MgRh6As4 (space group P-6m2) (r2SCAN structure) was studied in LAK, where its ballistic conductance per area (across the (0001) plane) equals 0.335 ×10¹⁵ S/m², its ballistic conductance per area (across the (10-10) plane) equals 0.322 ×10¹⁵ S/m², its ballistic conductance per area (across the (11-20) plane) equals 0.327 ×10¹⁵ S/m² and its ballistic conductance per area (across the (10-11) plane) equals 0.337 ×10¹⁵ S/m². The etch step (*Si)2(*SiH)SiF + HF(g) → (*Si)2SiF2 + *SiH2 (HF breaking the Si-Si dimer bond; biaxially strained by +2%) on dimerized Si(100)-(2×1) with one terminal Si-H bond per dimer atom (1.23 nm² surface cell) was studied in HSE06-D3(BJ)//r2SCAN+rVV10 (remark: its k-points omit Γ, so the gap may be too wide), where its calculated gap of the thin slab with its surface states (before the step) equals 2.05 eV, its highest occupied level of the slab (before the step, relative to vacuum) equals -5.87 eV, its lowest unoccupied level of the slab (before the step, relative to vacuum) equals -3.83 eV, its calculated gap of the thin slab with its surface states (at the transition state) equals 2.08 eV and its calculated gap of the thin slab with its surface states (with the products adsorbed) equals 2.11 eV. the W vacancy on Si/W-terminated W5Si3-type W5Si3(101) (ideal cut) was studied in RPBE (remark: not checked against measurements; uses lower magnetic states in which it wasn't relaxed; another, rearranged cut of this plane is lower; this ideal face wouldn't be stable in equilibrium), where its effective formation energy (against the bulk, stoichiometric crystal at 300 °C) equals 0.49 eV. Within RPBE ΔSCF on r2SCAN+rVV10 geometries, a C atom (in C3H7O; bonded to H, O and 2 C) of reacted acetone (turned into C3H7O (with H from the slab, on Ru)) on Ru(0001) fully covered with fcc-site H (surface coverage 0.99 nm⁻²) (remark: other products may be lower) is found to have a core-level C 1s binding energy (from the Fermi level, calibrated to one measured line) of 286.10 eV. the reaction Ti(CH3CH(CH3)O)2(NH3)* → Ti(CH3CH(CH3)O)2* + NH3* on N/Ti-terminated TiN(100) was studied in harmonic transition-state theory on rev-vdW-DF2 (remark: this method missed its lab check on barriers), where its log10 of the forward rate constant in s⁻¹ (200 °C) equals 7.3, its log10 of the forward rate constant in s⁻¹ (300 °C) equals 8.1, its log10 of the forward rate constant in s⁻¹ (400 °C) equals 8.7 and its log10 of the backward rate constant in s⁻¹ (300 °C, per site at unit coverages) equals 8.0. A neutral N vacancy in ZrN (space group Fm-3m) (removed N referred to the pure element) was studied in RPBE on rescaled r2SCAN geometries (remark: not checked against measurements), where its formation energy equals 2.58 eV. The reaction MoOF4 → MoF4* + O* at a full inhibitor layer of acetylacetone (enol) (bound by Hacac → C5H7O2* + ½ H2; 2.7 per nm²) on bare W(110) (1.48 nm² cell, gas at 10 Pa) was studied in transition-state theory on optB88-vdW//r2SCAN+rVV10 (remark: not checked against measurements; from a constrained structure, not a true saddle; the adsorbed precursor is ionized, so this holds only at about one per cell; the product can fall back, so it assumes a further step that takes 1 s; with estimated vibrations), where its log10 of the net rate per site in s⁻¹, ignoring competing reactions (250 °C) equals -8.2, its log10 of the net rate per site in s⁻¹, ignoring competing reactions (400 °C) equals -7.8 and its log10 of the net rate per site in s⁻¹, ignoring competing reactions (550 °C) equals -8.8. Within harmonic transition-state theory on rev-vdW-DF2, the reaction Mo((CH3)3CN)2(N(CH3)2)* → Mo((CH3)3CN)2* + N(CH3)2* on Mo(110) (remark: this method missed its lab check on barriers; a ligand is bound by another atom than usual) is found to have a log10 of the backward rate constant in s⁻¹ (300 °C, per site at unit coverages) of 1.6. Within transition-state theory with Eckart tunneling on ωB97M-V//ωB97X-D3(BJ), SiCl4 + SiH(CH3)3 → SiHCl3 + SiCl(CH3)3 (gas-phase ligand exchange) (remark: not checked against measurements) is found to have a log10 of the reaction probability per collision (100 °C, high-pressure limit) of -28.1, a log10 of the reaction probability per collision (200 °C, high-pressure limit) of -23.2, a log10 of the reaction probability per collision (300 °C, high-pressure limit) of -20.0 and a log10 of the reaction probability per collision (400 °C, high-pressure limit) of -17.8. Within DFT (PBEsol), a CuInP2S6 single layer adopting the CuInP2S6-type lattice (+2% in-plane biaxial strain, relaxation started from the polar phase, upward polarization) (remark: the same calculation in r2SCAN+rVV10 missed its lab check) is found to have a height of the mobile cation above the layer's middle of 1.360 Å. An In atom (with a share of the trapped electrons; neighbours O at 2.14, 2.18, 2.32, 2.33 and 2.36 Å; nearest metal Ga at 2.64 Å; 5.54 Å from the defect) at an O vacancy holding one H (charge -1; as H on metal; the missing O was bonded to 2 In and 1 Ga; nearest metals In at 1.8 Å, In at 2.2 Å, Ga at 2.9 Å, Ga at 3.2 Å and Ga at 3.2 Å) in In-Ga-O in the amorphous phase (In:Ga at. ratio 2:1) was studied in HSE06 ΔSCF on r2SCAN geometries (remark: not checked against measurements; a learned potential made the glass; it may ionize in a larger cell; metals trap two of the electrons, and in HSE06 such forms are almost never as stable as charge +1; without the cell's charged background, about 0.2 eV higher per unit of positive charge), where its core-level In 3d binding-energy shift (relative to its element's mean in the defect-free film) equals -0.71 eV. Si substituting for Al at the Σ5 (310)[001] symmetric tilt grain boundary in L12 Al3Sc (with 0.95 solute atoms per square nanometre) was studied in r2SCAN meta-GGA, where its shortest Si-Al distance equals 2.48 Å, its shortest Si-Sc distance equals 2.81 Å and its expansion normal to the boundary, relative to the clean one equals -0.03 Å.